Simulation summary

(001) In2Au3Pd6Sb surface [Immm], 19.3 Å film by GGA-PBEsol → WF 4.88 eV
wolframite-type nickel molybdate, Ir-on-Ni substitution, 1 in 4 by r2SCAN+rVV10 (remark: not the ground state; doubtful: it includes the strain energy of another functional's geometry) → substitution energy E_sub 2.23 eV
(010) CoFe4 surface [Fmmm], 7.9 Å film by BEEF-vdW → WF 4.94 eV
V2Pd3S8, two-dimensional crystal by vdW-DF3-opt2 → E_vac − E_CBM 5.25 eV
CsCl-type ruthenium monosilicide, In-on-Ru substitution, 1 in 16 by AM05 → density of states N(E) averaged over approximately EF ± 0.4 eV 0.280 states/eV per atom
ZrHfCTe [P-3m1], neutral Te antisite on the Hf site, 32-atom cell by LDA → density of states N(E) averaged over approximately EF ± 0.4 eV 0.291 states/eV per atom
Nb4Al2CN [P-3m1], Bi substituting for Nb (next to 3 C), 1 in 16 by PET-OMAD-S (machine-learned potential) → substitution energy E_sub 4.84 eV
Al4CoIr5 [P4/mmm] by GGA-PBEsol → density of states N(E) averaged over approximately EF ± 0.2 eV 0.494 states/eV per atom, spin polarization near the Fermi level -61.35 %, modulus of rigidity (Hill average) 119.8 GPa, isotropic Young's modulus in the Voigt–Reuss–Hill (VRH) scheme 310.4 GPa, C11 375.9 GPa, C12 182.6 GPa
Hf2ZrS2Se4 [C2/m], sheet, 2 layers by GLLB-SC → calculated band-gap energy 1.44 eV
(110) AgZrHfMg surface [P4mm], 8.9 Å film by LDA → density of states N(E) averaged over approximately EF ± 0.2 eV 0.932 states/eV per atom
ZnCd6S4Se3 [R3m], neutral vacant Cd site (site 4 of 6), 42-atom cell by r²SCAN (remark: doubtful: the moment doesn't fit the electron count, so bands are partly filled on this k-mesh) → total magnetic moment per cell 1.249 μB, highest spin magnetic moment among all atomic sites 0.211 μB
magnesium aluminate spinel, Lu-on-Mg substitution, 1 in 8 by HSE → calculated widest band gap in the vicinity of the Fermi level 6.678 eV, calculated energy separation between the highest filled and lowest empty states 0.000 eV
ReMo2SSe5 [Cm] by optB88-vdW (remark: doubtful: it includes the strain energy of another functional's geometry) → ΔEf -0.51 eV/atom
(010) BiSn2AgNi3 surface [Cm], 4.2 Å film by HSE → calculated band-gap energy 0.00 eV
Sc7YN8 [Fm-3m], neutral vacant Sc site (site 1 of 2), 32-atom cell by r²SCAN → mean outward relaxation of the nearest neighbours around the defect 0.141 Å, greatest distance moved by any host atom 0.142 Å
(11-20) ordered Mg0.5Cd0.5Te surface [R3m], 9.2 Å film by HSE → ionisation energy 6.05 eV